DFT results

Within PBEsol, the (11$\bar{2}$0) surface of F$_{4}$KY [R$\bar{3}$m] (7.9 Å film) is found to have an ionization potential of 7.65 eV. A (0001) film of Al$_{2}$O$_{3}$ (about 9 Å thick, with In for the outermost Al) was studied in AM05, where its ionization potential equals 4.48 eV. A sheet of GeSb$_{2}$Te$_{4}$ [R3m] (1 layer) was studied in HSE06 (remark: doubtful), where its ionization potential equals 4.81 eV. Within PBEsol, the (11$\bar{2}$0) surface of GaInPSb [P3m1] (4.2 Å film) is found to have an ionization potential of 5.27 eV.